When tetragonal NbO(PO4) [P4/nmm, tetragonal] (temperature: 600) is calculated with Boltzmann equation in PBEsol, the mean κL at 600 K (BTE, PBEsol) is 5.82 W m-1 K-1, the phonon thermal conductivity κph in the direction where it is lowest, from the Boltzmann equation with the PBEsol functional at 600 K is 5.02 W m-1 K-1, the ratio of highest to lowest directional lattice thermal conductivity at 600 K from the Boltzmann transport equation with PBEsol is 1.24, the average fractional linewidth Γ/ω at T = 600 K from the phonon BTE with PBEsol force constants is 3.2 % and the relative contribution of phonon coherences to the lattice thermal conductivity at 600 K (BTE, PBEsol) is 8 %.
When trigonal TiV4B4P3 [P3m1, trigonal] is calculated with r2SCAN meta-GGA, the bulk resistivity at room temperature is 21.7 μΩ·cm.